crystal	space group	case	functional	mean radial shift ⟨Δr⟩ of the defect's first neighbours (negative if inward) [Å]	displacement d_max of the most displaced host atom [Å]
TiNb3Hf3C7	Cm, no. 8	V_C (q = 0) (site 3 of 7), simulation box of 42 atoms	r2SCAN	0.118	0.156
SmSF	P4/nmm, no. 129	V_Sm (q = 0), simulation box of 24 atoms	PBEsol	0.188	0.189
YCd2SbO6	R3	neutral Y vacancy, 40-atom cell	r2SCAN	0.105	0.656
NbRh5Si	P4/mmm	neutral Si vacancy, 28-atom cell	r2SCAN	-0.054	0.056
Zn5HgCdTe7	R3m, no. 160	V_Te (q = 0) (site 7 of 7), simulation box of 42 atoms	r2SCAN	-0.009	1.147
Ti2Ba2O5	P4/mmm, no. 123	Ba_Ti (q = 0), simulation box of 36 atoms	r2SCAN	0.537	2.540
Ga4Au3PdY2	P-4m2, no. 115	V_Au (q = 0) (5-fold site), simulation box of 30 atoms	r2SCAN	-0.328	0.343
Sn2GeSi	Pm, no. 6	V_Sn (q = 0) (site 3 of 6), simulation box of 24 atoms	r2SCAN	-0.246	0.493
CuMo4Nb5	P4/mmm, no. 123	V_Mo (q = 0) (8-fold site), simulation box of 40 atoms	r2SCAN	-0.016	0.032
InAuRh2	P4/mmm, no. 123	V_Au (q = 0), simulation box of 32 atoms	r2SCAN	-0.047	0.047
Al3B2As5	I-4m2, no. 119	V_B (q = 0), simulation box of 50 atoms	r2SCAN	0.057	0.168
CaMgAu2	P4/mmm	neutral Mg vacancy, 32-atom cell	r2SCAN	0.011	0.118
Hf2Ti4In2C	I4/mmm	neutral In-on-Ti antisite, 36-atom cell	r2SCAN	0.033	0.072
Al3Mg9Ba	P-1, no. 2	V_Al (q = 0) (next to 2 Al and 8 Mg), simulation box of 26 atoms	r2SCAN	-0.011	0.101
Rh2MnMg	P4/mmm, no. 123	Mn_Rh (q = 0), simulation box of 32 atoms	PBEsol	0.037	0.060
SnZnNbTi	Pmmm, no. 47	Sn_Zn (q = 0), simulation box of 32 atoms	r2SCAN	0.047	0.109
Lu2Si2O7	P41212	neutral O vacancy (site 2 of 4), 44-atom cell	HSE06	-0.199	0.214
Ti4C3N	Pm-3m, no. 221	C_N (q = 0), simulation box of 32 atoms	r2SCAN	-0.003	0.006
Sn3TiS6Se2	C2, no. 5	Sn_Se (q = 0), simulation box of 24 atoms	r2SCAN	0.165	0.491
InNi6V	P4/mmm, no. 123	Vac_In (q = 0), simulation box of 32 atoms	r2SCAN	-0.091	0.160
AlZn3Sr3	P-1, no. 2	Zn_Sr (q = 0) (7-fold site), simulation box of 28 atoms	r2SCAN	0.022	1.807
K2Cu3Ge5O14	P-1	neutral O vacancy (site 1 of 7), 48-atom cell	r2SCAN	-0.215	0.694
SrN6	Fddd, no. 70	V_N (q = 0) (2-fold site), simulation box of 56 atoms	HSE06	-0.587	0.595
MoOCl3	C2, no. 5	V_O (q = 0), simulation box of 30 atoms	r2SCAN+rVV10	0.576	0.584